DFT results

## SnBiSbTe4, sheet
PET-OMAD-S (machine-learned potential) results
remark: doubtful: it includes the strain energy of another functional's geometry
ΔEf: -0.18 eV atom⁻¹